DFT results

Formula; Case; Method; Remark; Result
hydrolytic Si–O cleavage facilitated by aqueous H₂PO₄⁻ in a Si(OSiH₃)(OH)₂-OSiH₃ cluster representing SiO₂; 3 further explicit waters, etchant at 1 mol/L, associative path; LC-ωPBE-D3(BJ)/SMD//B3LYP-D4; "this method missed its lab check; the change with temperature is unreliable"; "log10 of the Eyring rate constant per bond (s⁻¹) at 80 °C and 1 M etchant 2.3; log10 of the Eyring rate constant per bond (s⁻¹) at 160 °C and 1 M etchant 2.3"
Si–C bond cleavage in the SiC or SiCO cluster model Si(OH)₃-C(SiH₃)₃ by OH⁻ in aqueous solution; 3 further explicit waters, etchant at 1 mol/L, associative path; LC-ωPBE-D3(BJ)/SMD//B3LYP-D4; "this method missed its lab check; the change with temperature is unreliable"; log10 of the Eyring rate constant per bond (s⁻¹) at 80 °C and 1 M etchant 2.2
aqueous cleavage of the Si-O bond of Si(CH2NH2)(OH)2-OSiH3 (a cluster model of a low-k film or a silane's monolayer) by acid hydrolysis with H3O⁺; 3 further explicit waters, etchant at 1 mol/L, associative path; ωB97M-V/C-PCM//B3LYP-D4; "this method missed its lab check; the change with temperature is unreliable"; "log10 of the Eyring rate constant per bond (s⁻¹) at 80 °C and 1 M etchant 1.1; log10 of the Eyring rate constant per bond (s⁻¹) at 160 °C and 1 M etchant 3.0"
aqueous cleavage of the Si-N bond of SiF3-NHSiH3 (a cluster model of silicon nitride) by acetic acid; 3 further explicit waters, etchant at 1 mol/L, associative path; LC-ωPBE-D3(BJ)/SMD//B3LYP-D4; "this method missed its lab check; the change with temperature is unreliable; ωB97M-V's Si-N barriers are far below those from measured etch rates"; log10 of the Eyring rate constant per bond (s⁻¹) at 80 °C and 1 M etchant 5.5
hydrolysis of the B-O bond in BF₂-OSi(OH)₃ (a borosilicate glass cluster model) by water in aqueous solution; 3 further explicit waters, in pure water, associative path; DLPNO-CCSD(T)/CBS//B3LYP-D4 plus ωB97M-V/SMD solvation; "this method missed its lab check; the change with temperature is unreliable"; "common logarithm of the transition-state theory (TST) rate per bond per second in pure water at 80 °C 6.7; common logarithm of the transition-state theory (TST) rate per bond per second in pure water at 160 °C 8.0"
the aqueous cleavage of the Si-O bond of Si(OH)3-OH by F⁻; 3 further explicit waters, etchant at 1 mol/L, associative path; DLPNO-CCSD(T)/CBS//B3LYP-D4 plus ωB97M-V/SMD solvation; "this method missed its lab check; the change with temperature is unreliable"; log10 of the Eyring rate constant per bond (s⁻¹) at 80 °C and 1 M etchant -0.6
Si–O bond rupture in the Si(NHSiH₃)(OSiH₃)(OH)-OSiH₃ cluster model of silicon oxynitride on acid hydrolysis by H₃O⁺ in aqueous medium; 3 further explicit waters, etchant at 1 mol/L, associative path; r²SCAN-D4/SMD//B3LYP-D4; "this method missed its lab check; the change with temperature is unreliable"; "log10 of the Eyring rate constant per bond (s⁻¹) at 80 °C and 1 M etchant 2.4; log10 of the Eyring rate constant per bond (s⁻¹) at 160 °C and 1 M etchant 2.6"
the aqueous cleavage of the Si-H bond of Si(SiH3)3-H (a cluster model of silicon) by H3PO4; 3 further explicit waters, etchant at 1 mol/L, direct path with no adduct; LC-ωPBE-D3(BJ)/SMD//B3LYP-D4; "this method missed its lab check; the change with temperature is unreliable"; "log10 of the Eyring rate constant per bond (s⁻¹) at 80 °C and 1 M etchant -5.5; log10 of the Eyring rate constant per bond (s⁻¹) at 160 °C and 1 M etchant -3.7"
aqueous cleavage of the Sn-O bond of Sn(OH)3-OGa(OH)2(H2O) (a cluster model of an oxide of In, Ga, Zn or Sn, such as IGZO or ITO) by HF with H3O⁺; 3 further explicit waters, etchant at 1 mol/L, its parts already together, a path on which the metal first binds the new group; LC-ωPBE-D3(BJ)/SMD//B3LYP-D4; "this method missed its lab check; the change with temperature is unreliable; the metal has fewer neighbors than in many solids, so may react far more easily than its film; the metal may hold too few waters; ωB97M-V's barriers on metals are below measured ones; forms with a further bridge, which can be much lower, were left out"; log10 of the Eyring rate constant per bond (s⁻¹) at 80 °C and 1 M preassociated etchant 4.5
acid-promoted hydrolysis of the Sn–N linkage in Sn(OH)₃-NHSn(OH)₃, a molecular model of surface-oxidised tin nitride, by H₃O⁺ in the aqueous phase; 3 further explicit waters, etchant at 1 mol/L, hydrolysis; r²SCAN-D4/SMD//B3LYP-D4; "this method missed its lab check; the change with temperature is unreliable; rough, as its top isn't a saddle; the metal has fewer neighbors than in many solids, so may react far more easily than its film; the metal may hold too few waters; ωB97M-V's barriers on metals are below measured ones; forms with a further bridge, which can be much lower, were left out"; "log10 of the Eyring rate constant per bond (s⁻¹) at 80 °C and 1 M etchant 4.8; log10 of the Eyring rate constant per bond (s⁻¹) at 160 °C and 1 M etchant 6.4"
breaking of the germanium-germanium bond in Ge(OH)₃-GeH₃ (a molecular model of germanium) by the OH⁻ ion in water; 3 further explicit waters, etchant at 1 mol/L, associative path; r²SCAN-D4/SMD//B3LYP-D4; "this method missed its lab check; the change with temperature is unreliable; ωB97M-V's barriers for Ge and SiGe are far above those from measured etch rates"; log10 of the Eyring rate constant per bond (s⁻¹) at 80 °C and 1 M etchant 2.2
cleavage of the Ge–H bond in the GeH₂(SiH₃)–H cluster model of SiGe by OH⁻ in aqueous solution; 3 further explicit waters, etchant at 1 mol/L, direct path with no adduct; LC-ωPBE-D3(BJ)/SMD//B3LYP-D4; "this method missed its lab check; the change with temperature is unreliable; ωB97M-V's barriers for Ge and SiGe are far above those from measured etch rates"; log10 of the Eyring rate constant per bond (s⁻¹) at 80 °C and 1 M etchant -7.3
aqueous-phase reaction of OH⁻ with SiH(OH)₂-SiH₃ (Si cluster model) that breaks the Si-Si bond; 3 further explicit waters, etchant at 1 mol/L, associative path; LC-ωPBE-D3(BJ)/SMD//B3LYP-D4; "this method missed its lab check; the change with temperature is unreliable"; log10 of the Eyring rate constant per bond (s⁻¹) at 80 °C and 1 M etchant 5.9
aqueous cleavage of the Si-Si bond of SiH2(OH)-SiH2BH3⁻ (a cluster model of boron-doped silicon) by HF; 3 further explicit waters, etchant at 1 mol/L, associative path; DLPNO-CCSD(T)/CBS//B3LYP-D4 plus ωB97M-V/SMD solvation; "this method missed its lab check; the change with temperature is unreliable"; log10 of the Eyring rate constant per bond (s⁻¹) at 80 °C and 1 M etchant -10.0
aqueous oxidation of the Si-As bond of Si(OH)3-AsH2 (a cluster model of arsenic-doped silicon) by HO2⁻; 3 further explicit waters, etchant at 1 mol/L, multistep oxidation; r²SCAN-D4/SMD//B3LYP-D4; "this method missed its lab check; the change with temperature is unreliable"; log10 of the Eyring rate constant per bond (s⁻¹) at 80 °C and 1 M etchant 7.3
Al–N bond cleavage in Al(OH)₂(H₂O)-NHAl(OH)₂(H₂O) (AlN cluster model) by HF₂⁻ and NH₄⁺ in aqueous solution; 3 further explicit waters, etchant at 1 mol/L, its parts already together, a path on which the metal first binds the new group; PBE0-D3(BJ)/SMD//B3LYP-D4; "this method missed its lab check; the change with temperature is unreliable; the metal has fewer neighbors than in many solids, so may react far more easily than its film; the metal may hold too few waters; ωB97M-V's barriers on metals are below measured ones; forms with a further bridge, which can be much lower, were left out"; log10 of the Eyring rate constant per bond (s⁻¹) at 80 °C and 1 M preassociated etchant 7.0
the aqueous cleavage of the Si-N bond of Si(OH)3-NHSiH3 (a cluster model of silicon nitride) by water (helped by H2SO4); 3 further explicit waters, etchant at 1 mol/L, its parts already together, associative path; ωB97M-V/C-PCM//B3LYP-D4; "this method missed its lab check; the change with temperature is unreliable; ωB97M-V's Si-N barriers are far below those from measured etch rates"; "log10 of the Eyring rate constant per bond (s⁻¹) at 80 °C and 1 M preassociated etchant 7.9; log10 of the Eyring rate constant per bond (s⁻¹) at 160 °C and 1 M preassociated etchant 6.9"
Si–N bond cleavage in Si(NH₂)₂F-NHSiH₃ (silicon nitride cluster model) via acid hydrolysis with aqueous H₃O⁺; no further explicit waters, etchant at 1 mol/L, associative path; LC-ωPBE-D3(BJ)/SMD//B3LYP-D4; "this method missed its lab check; the change with temperature is unreliable; probably overstates the barrier, as another protonated group would leave first; a lower path may exist; with so few waters the separated reactants lie too high, so the etchant seems too reactive; ωB97M-V's Si-N barriers are far below those from measured etch rates"; "log10 of the Eyring rate constant per bond (s⁻¹) at 80 °C and 1 M etchant -6.5; log10 of the Eyring rate constant per bond (s⁻¹) at 160 °C and 1 M etchant -2.9"
aqueous cleavage of the Si-C bond of SiF-CH2 at a corner of the cage Si4(CH2)6, whose other corners bear H (a cluster model of SiC) by acid hydrolysis with H3O⁺; 3 further explicit waters, etchant at 1 mol/L, direct path with no adduct; r²SCAN-D4/SMD//B3LYP-D4; "this method missed its lab check; the change with temperature is unreliable; probably too high, as the hydronium must stay beside the bond"; "log10 of the Eyring rate constant per bond (s⁻¹) at 80 °C and 1 M etchant -15.0; log10 of the Eyring rate constant per bond (s⁻¹) at 160 °C and 1 M etchant -11.2"
the aqueous cleavage of the Si-Br bond of SiH2(SiH3)-Br (a cluster model of silicon after a halogen's etch) by HF; 3 further explicit waters, etchant at 1 mol/L, associative path; PBE0-D3(BJ)/SMD//B3LYP-D4; "this method missed its lab check; the change with temperature is unreliable; rough, as its top isn't a saddle"; log10 of the Eyring rate constant per bond (s⁻¹) at 80 °C and 1 M etchant 6.1
splitting of the germanium–hydrogen bond of GeH(SiH₃)₂–H (a cluster mimicking SiGe) by HF dissolved in water; 3 further explicit waters, etchant at 1 mol/L, direct path with no adduct; LC-ωPBE-D3(BJ)/SMD//B3LYP-D4; "this method missed its lab check; the change with temperature is unreliable; ωB97M-V's barriers for Ge and SiGe are far above those from measured etch rates"; log10 of the Eyring rate constant per bond (s⁻¹) at 80 °C and 1 M etchant -10.8
Si–N bond cleavage in SiF₃-NHSiH₃ (silicon nitride cluster model) via acid hydrolysis with aqueous H₃O⁺; 3 further explicit waters, etchant at 1 mol/L, associative path; r²SCAN-D4/SMD//B3LYP-D4; "this method missed its lab check; the change with temperature is unreliable; probably too high, as the hydronium must stay beside the bond; ωB97M-V's Si-N barriers are far below those from measured etch rates"; "log10 of the Eyring rate constant per bond (s⁻¹) at 80 °C and 1 M etchant 4.0; log10 of the Eyring rate constant per bond (s⁻¹) at 160 °C and 1 M etchant 3.7"
Ga–As oxidation by HO₂⁻(aq) in GaAs modeled as the Ga(OH)₂(H₂O)-AsH₂ cluster; 3 further explicit waters, etchant at 1 mol/L, multistep oxidation; PBE0-D3(BJ)/SMD//B3LYP-D4; "this method missed its lab check; the change with temperature is unreliable; leaves out a competing branch in which the oxidant splits; B3LYP-D4 and ωB97M-V disagree, so the saddle may be misplaced; the metal has fewer neighbors than in many solids, so may react far more easily than its film; the metal may hold too few waters; ωB97M-V's barriers on metals are below measured ones"; log10 of the Eyring rate constant per bond (s⁻¹) at 80 °C and 1 M etchant 1.1
aqueous reaction of water with the SiGe model cluster SiH₃-GeH₃ that breaks the Si–Ge bond; 3 further explicit waters, in pure water, direct path with no adduct; r²SCAN-D4/SMD//B3LYP-D4; "this method missed its lab check; the change with temperature is unreliable; ωB97M-V's barriers for Ge and SiGe are far above those from measured etch rates"; "common logarithm of the transition-state theory (TST) rate per bond per second in pure water at 80 °C -2.6; common logarithm of the transition-state theory (TST) rate per bond per second in pure water at 160 °C -1.1"
Si-O bond breaking by the H₃PO₄/H₃O⁺ pair in the water-solvated Si(CH₃)₃-OSiH₃ cluster model of a low-dielectric-constant organosilicate; 3 further explicit waters, etchant at 1 mol/L, its parts already together, direct path with no adduct; ωB97M-V/C-PCM//B3LYP-D4; "this method missed its lab check; the change with temperature is unreliable"; "log10 of the Eyring rate constant per bond (s⁻¹) at 80 °C and 1 M preassociated etchant -1.3; log10 of the Eyring rate constant per bond (s⁻¹) at 160 °C and 1 M preassociated etchant -0.4"
Ga-Sb bond breaking by H₃PO₄(aq) in GaSb modeled as a Ga(OH)₂(H₂O)-SbH₂ cluster; 3 further explicit waters, etchant at 1 mol/L, a path on which the metal first binds the new group; LC-ωPBE-D3(BJ)/SMD//B3LYP-D4; "this method missed its lab check; the change with temperature is unreliable; the metal has fewer neighbors than in many solids, so may react far more easily than its film; the metal may hold too few waters; ωB97M-V's barriers on metals are below measured ones"; "log10 of the Eyring rate constant per bond (s⁻¹) at 80 °C and 1 M etchant 1.6; log10 of the Eyring rate constant per bond (s⁻¹) at 160 °C and 1 M etchant 3.6"
the aqueous cleavage of the Ga-N bond of Ga(OH)2(H2O)-NHGa(OH)2(H2O) (a cluster model of GaN) by water; 3 further explicit waters, in pure water, hydrolysis; r²SCAN-D4/SMD//B3LYP-D4; "this method missed its lab check; the change with temperature is unreliable; the metal has fewer neighbors than in many solids, so may react far more easily than its film; the metal may hold too few waters; ωB97M-V's barriers on metals are below measured ones; forms with a further bridge, which can be much lower, were left out"; "common logarithm of the transition-state theory (TST) rate per bond per second in pure water at 80 °C 4.0; common logarithm of the transition-state theory (TST) rate per bond per second in pure water at 160 °C 4.9"
Si-O bond scission in Si(CH₃)(OH)₂-OSiH₃ (low-k OSG cluster model) by aqueous HF in the presence of HCl; 3 further explicit waters, etchant at 1 mol/L, its parts already together, associative path; r²SCAN-D4/SMD//B3LYP-D4; "this method missed its lab check; the change with temperature is unreliable"; log10 of the Eyring rate constant per bond (s⁻¹) at 80 °C and 1 M preassociated etchant 2.6
aqueous cleavage of the Si-Si bond of Si(OH)-Si under the dimer of a nine-atom cage cut from Si(100) and capped with H (a cluster model of silicon) by F⁻; 3 further explicit waters, etchant at 1 mol/L, associative path; LC-ωPBE-D3(BJ)/SMD//B3LYP-D4; "this method missed its lab check; the change with temperature is unreliable"; log10 of the Eyring rate constant per bond (s⁻¹) at 80 °C and 1 M etchant 0.1
Si-O bond scission in Si(OSiH₃)₂(CH₃)-OSiH₃ (low-k OSG cluster model) by aqueous HF in the presence of H₃PO₄; 3 further explicit waters, etchant at 1 mol/L, its parts already together, associative path; PBE0-D3(BJ)/SMD//B3LYP-D4; "this method missed its lab check; the change with temperature is unreliable"; "log10 of the Eyring rate constant per bond (s⁻¹) at 80 °C and 1 M preassociated etchant -0.8; log10 of the Eyring rate constant per bond (s⁻¹) at 160 °C and 1 M preassociated etchant -0.2"
the aqueous cleavage of the Si-O bond of SiH2(OSiH3)-OSiH3 (a cluster model of hydrogen silsesquioxane) by water; 3 further explicit waters, in pure water, associative path; LC-ωPBE-D3(BJ)/SMD//B3LYP-D4; "this method missed its lab check; the change with temperature is unreliable"; "common logarithm of the transition-state theory (TST) rate per bond per second in pure water at 80 °C 0.7; common logarithm of the transition-state theory (TST) rate per bond per second in pure water at 160 °C 1.3"
Si–O bond-breaking reaction of the SiO₂ model cluster Si(OSiH₃)F₂-OSiH₃ with HF and HCl in water; 3 further explicit waters, etchant at 1 mol/L, its parts already together, associative path; r²SCAN-D4/SMD//B3LYP-D4; "this method missed its lab check; the change with temperature is unreliable"; log10 of the Eyring rate constant per bond (s⁻¹) at 80 °C and 1 M preassociated etchant 4.2